We ran DFT (r2SCAN) on a (010)-oriented film of Ga2AlP3 (thickness ≈ 12 Å, indexed as {110} in the underlying cubic cell, N substituted for the outermost P) and found that its electron affinity is 4.92 eV. We ran DFT (PBEsol) on 2-manganese tetraphosphide and found that its energy of formation is -0.47 eV/atom. When an ultrathin sheet of HfSSe [P21/m] (1 layer thick) is calculated with PBE+D3(BJ), the ionization energy is 5.77 eV. We ran DFT (LDA) on Ge_Al (next to 3 Ni) in NiCuAl4 [P3m1] (site fraction 1/16) (remark: doubtful: it includes the strain energy of another functional's geometry) and found that its substitution energy is 0.44 eV. We ran DFT (PBE) on H_i× in palladium (Pd) (27-atom supercell) (remark: doubtful) and found that its density of states within about 0.4 eV of the Fermi level is 1.473 states/eV per atom. When CoCl2 [P-3m1] is calculated with TPSS, the net moment is 1.00 μB/atom. When the (110) surface of L10 NiFe [P4/mmm] (10.5 Å film) is calculated with DFT (PBEsol), the surface energy is 2.79 J/m2. When N_C (site 3 of 5) in ordered Sn0.2Si0.8C [R3m] (20% N doping) is calculated with DFT (PBE), the lattice constant a is 3.212 Å, the lattice constant c is 38.79 Å, the mean distance from the doped site to its 4 nearest neighbours is 1.917 Å and the change in volume per atom is -0.485 %. We ran DFT (PBEsol) on the (010) surface of Zr2Ti2CrN5 [Immm] (4.4 Å film) and found that its work function is 2.86 eV. When ScNbC2 [R-3m] is calculated with SevenNet-l3i5 (machine-learned potential), the shear modulus (Hill average) is 148.9 GPa, the Young's modulus (Hill average) is 359.8 GPa, the elastic constant C11 is 410.1 GPa, the elastic constant C12 is 101.7 GPa, the elastic constant C13 is 107.6 GPa and the elastic constant C33 is 397.6 GPa. We ran DFT (PBEsol) on V_Br× in a sheet of BaBrI (36-atom supercell) and found that its height between the outermost atoms is 3.368 Å, its mean outward shift of the defect site's first shell of neighbours is -0.017 Å and its largest shift of a host atom is 0.089 Å. We ran DFT (r2SCAN) on Zn_Si (site 4 of 4) in ordered Hf0.5Ti0.5IrSi2 [Pm] (+2% biaxial strain in the (001) plane (indexed on the ordered cell), 12.5% Zn doping) and found that its density of states within about 0.4 eV of the Fermi level is 0.445 states/eV per atom. When the (111) surface of awaruite (FeNi3) (8.1 Å thick layer) is calculated with DFT (r2SCAN), the net moment is 1.30 μB/atom. When the (100) surface of TiGeO4 [Cmmm] (12.8 Å film) is calculated with MACE-MPA-0 (machine-learned potential), the surface energy is 0.49 J/m2. We ran MS2 on an ultrathin sheet of VAsBr [P3m1] (number of layers: 2) and found that its computed band gap is 0.00 eV. When Mg3SSe2 [P3m1] is calculated with DFT (PBEsol), the volume is 24.9 Å³/atom.